First-principles data

Compound, Functional, Remark, Result
Σ19 (116)[1-10] symmetric tilt grain boundary in CsCl-type IrAl, DFT (PBEsol), not checked against measurements, grain boundary energy 1.267 J/m²
the Σ43 (335)[1-10] symmetric tilt grain boundary in diamond-cubic C, r2SCAN meta-GGA, not checked against measurements, grain boundary energy 2.191 J/m²; excess volume per area 0.24 Å